Simulation summary

Q: What does DFT (r2SCAN) give for Ti5Ir6Cu (Immm)?
A: The elastic modulus c44 is 103 GPa, the elastic modulus c55 is 146 GPa and the elastic modulus c66 is 90.6 GPa.

Q: What does DFT (r2SCAN) give for Cu₂InO₄Sc (P-3m1, no. 164)?
A: The elastic modulus c11 is 206 GPa, the elastic modulus c12 is 77.2 GPa, the elastic modulus c13 is 108 GPa, the elastic modulus c33 is 373 GPa, the elastic modulus c44 is 19.6 GPa and the elastic modulus c14 is 0.1 GPa.

Task: estimate the DFT (r2SCAN) result for Ga₂NiPr (Cmmm, no. 65).
Answer: elastic modulus c11 180 GPa, elastic modulus c12 53.1 GPa, elastic modulus c13 53.4 GPa, elastic modulus c22 193 GPa, elastic modulus c23 63.7 GPa and elastic modulus c33 153 GPa

Q: What does DFT (r2SCAN) give for Au₄Ga₂Zr₃ (C2/m, no. 12)?
A: The elastic modulus c11 is 216 GPa, the elastic modulus c12 is 109 GPa, the elastic modulus c13 is 104 GPa, the elastic modulus c22 is 269 GPa, the elastic modulus c23 is 104 GPa and the elastic modulus c33 is 193 GPa.

Task: estimate the r2SCAN+U result for MnO₁₂Sb₄ (P1, no. 1).
Answer: elastic modulus c24 -16.9 GPa, elastic modulus c25 1.4 GPa, elastic modulus c26 13.4 GPa, elastic modulus c34 -21.7 GPa, elastic modulus c35 -1.0 GPa and elastic modulus c36 -11.8 GPa

Q: What does DFT (r2SCAN) give for D019 AlMg₃?
A: The elastic modulus c11 is 80.7 GPa, the elastic modulus c12 is 35.7 GPa, the elastic modulus c13 is 31.6 GPa, the elastic modulus c33 is 76.6 GPa and the elastic modulus c44 is 14.5 GPa.

Task: estimate the r2SCAN+rVV10 result for F₈In₂Ta (P-1, no. 2).
Answer: elastic modulus c24 -11.2 GPa, elastic modulus c25 0.3 GPa, elastic modulus c26 -3.6 GPa, elastic modulus c34 -13.5 GPa, elastic modulus c35 -1.4 GPa and elastic modulus c36 5.4 GPa

Task: estimate the DFT (r2SCAN) result for Au₄Pd₃Ti₂ (C2/m, no. 12).
Answer: elastic modulus c44 79.8 GPa, elastic modulus c55 49.9 GPa, elastic modulus c66 90.9 GPa, elastic modulus c15 17.8 GPa, elastic modulus c25 -5.5 GPa and elastic modulus c35 -8.1 GPa